Computed values

| crystal | system | functional | remark | result |
|---|---|---|---|---|
| Mo(110) clean surface | reaction SiH2Cl2 → SiH2Cl* + Cl* (dissociative adsorption), 1.12 nm² simulation cell | r²SCAN+rVV10 | this method missed its lab check on barriers; a lower path may exist | transition-state energy relative to the adsorbed state 0.01 eV; transition-state energy relative to the separated reactants -2.86 eV; reverse barrier 1.04 eV |
| strained Si(001)-2x1:H (−1.5% in-plane, negative for compression) | reaction BH3(g) + H* → BH2* + H2(g) (exchange with a surface group; the two bonds swap partners) at a surface Si atom, 2.29 nm² simulation cell | RPBE//r²SCAN+rVV10 | not checked against measurements; a higher saddle may lie on the way; no saddle was found | transition-state energy relative to the adsorbed state 0.62 eV |